Computed values

At the hybrid DFT (HSE06) level, HfCoGe₂ (P4/nmm) (biaxial ε_∥ = +1.5%, (110) plane) shows a computed band gap of 0.0 eV.